Simulation summary

| Compound | Case | Functional | Remark | Harmonic frequency [1/cm] |
|---|---|---|---|---|
| α-quartz SiO2(0001) with 9.7 geminal silanols per nm² | gain peak (mostly the umbrella of CH3 bonded to Si) in the infrared difference spectrum (after less before, reacting groups only, field normal to the surface, 20 cm-1 line width) of the step O-H* + SiMe3(NMe2) → O-SiMe3* + HNMe2, cell covering 1.4 square nanometres | r²SCAN+rVV10 | such values missed their lab check in r2SCAN+rVV10; the product may have lower forms | 1274 |